First-principles data

An inhibitor layer of 1,3-dimethylimidazol-2-ylidene (bound by IMe → C5H7N2* + ½ H2) on bare TiN(100) (1.78 nm² cell) was studied in RPBE//r2SCAN+rVV10 (remark: r2SCAN+rVV10 missed its lab check on layers' densities and losses), where its saturation packing density, limited by available sites or by a loss of over 0.5 eV in energy gain relative to the first molecule equals 2.8 molecules per nm².

Within RPBE//r2SCAN+rVV10, an inhibitor layer of pyridine (bound by pyridine → C5H4N* + H*) on clean TiSi₂(001) with the C54 structure (1.57 nm² cell) (remark: r2SCAN+rVV10 missed its lab check on layers' densities and losses; the slab has a lower form) is found to have a saturation packing density, limited by available sites or by a loss of over 1.0 eV in energy gain relative to the first molecule of 3.8 molecules per nm².

Within ωB97M-V//r2SCAN+rVV10, an inhibitor layer of butanal (bound by butanal + H* → C4H9O*) on hydroxylated m-ZrO₂(1̄11) with 4.5 bridging OH/nm² (1.33 nm² cell) (remark: r2SCAN+rVV10 missed its lab check on layers' densities and losses) is found to have a saturation packing density, limited by available sites or by a loss of over 0.5 eV in energy gain relative to the first molecule of 3.0 molecules per nm².

An inhibitor layer of butylamine (bound by BuNH2 → C4H10N* + ½ H2) on clean Ru(0001) (1.57 nm² cell) was studied in optB88-vdW//r2SCAN+rVV10 (remark: r2SCAN+rVV10 missed its lab check on layers' densities and losses), where its saturation packing density, limited by available sites or by a loss of over 1.1 eV in energy gain relative to the first molecule equals 3.2 molecules per nm².